Ba2ScWO5N in I4mm / DFT (r2SCAN) / bulk modulus: 132 GPa